{"formula": "CaCu2O3", "sg": "Pmmn", "xc": "DFT-HSE06", "calculated bandgap energy [eV]": 3.28}
{"formula": "Ni4Nb2O9", "sg": "Pbcn", "xc": "DFT-HSE06", "calculated bandgap energy [eV]": 3.91}
{"formula": "C20H18I4N4O2", "sg": "P-1", "xc": "DFT-HSE06", "calculated bandgap energy [eV]": 0.83}
{"formula": "YPt₁₀Bi", "sg": "Pmmm", "xc": "DFT-HSE06", "calculated bandgap energy [eV]": 0.00}
{"formula": "Y₃NCl₆", "sg": "P-1", "xc": "DFT-HSE06", "calculated bandgap energy [eV]": 4.96}
{"formula": "FrCeS₂", "sg": "R-3m", "xc": "DFT-HSE06", "calculated bandgap energy [eV]": 2.81}
{"formula": "RbTl₂BrF₂", "sg": "P2₁/m", "xc": "DFT-HSE06", "calculated bandgap energy [eV]": 3.77}
{"formula": "AgCuSn2Te4", "sg": "Fmm2", "xc": "DFT-HSE06", "calculated bandgap energy [eV]": 0.00}
{"formula": "RbTcO2F4", "sg": "P-421m", "xc": "DFT-HSE06", "calculated bandgap energy [eV]": 4.23}
{"formula": "C₁₆H₁₀BrNO₄", "sg": "P-1", "xc": "DFT-HSE06", "calculated bandgap energy [eV]": 2.73}
{"formula": "K₃Ce₂PuSe₆", "sg": "C2/m", "xc": "DFT-HSE06", "calculated bandgap energy [eV]": 2.41}
{"formula": "NaHoSe₂", "sg": "R-3m", "xc": "DFT-HSE06", "remark": "4f levels left out", "calculated bandgap energy [eV]": 2.64}